DFT results

formula & symmetry & case & theory & remark & result \\
\hline
orthorhombic Ru3Al2Si & Immm & - & r2SCAN & - & bulk modulus 245 GPa \\
orthorhombic Y2SnSb & Cmcm & - & r2SCAN+rVV10, for the best-conducting or the mean polarisation & above a zero of ε1 at 0.76 eV that is too damped to count & energy of the lowest plasmon for the best-conducting or the mean polarisation 14.47 eV \\
cubic Zr3TlN & Pm-3m & - & r2SCAN, for the best-conducting or the mean polarisation & above a zero of ε1 at 0.26 eV that is too damped to count & energy of the lowest plasmon for the best-conducting or the mean polarisation 16.55 eV \\
cubic AgAuZn2 & Fm-3m & - & r2SCAN & - & root-mean-square Fermi velocity 14.87 10⁵ m/s; plasma frequency along a 9.28 eV; plasma frequency along b 9.28 eV; plasma frequency along c 9.28 eV \\
TiCuSn & P63mc & - & r2SCAN+rVV10 & the magnetic order is undecided & largest atomic moment 0.30 μB; magnetisation 0.00 T; size of the spin polarisation at Fermi level 0.00 %; lead of parallel spins over the best other order -1 meV per magnetic atom \\
orthorhombic Sr7Pb3N2 & Cmmm & (041) surface & r2SCAN & - & work function 2.4 eV \\
tetragonal Th2N2Te & I4/mmm & - & Boltzmann equation in r2SCAN & - & share of the lattice thermal conductivity that is tunnelling between modes at 300 K by the Boltzmann equation in r2SCAN 1.00 %; ratio of the best direction's lattice thermal conductivity to the worst's at 300 K by the Boltzmann equation in r2SCAN 5.07; lattice thermal conductivity in its worst direction at 300 K by the Boltzmann equation in r2SCAN 2.85 W/(m K); mean width of the phonons, as a share of their frequency, in r2SCAN at 300 K 0.9 %; mean lattice thermal conductivity in r2SCAN at 300 K 10.59 W/(m K) \\
CaSb2 & C2/m & - & r2SCAN+rVV10 & - & volume 31 Å³ per atom \\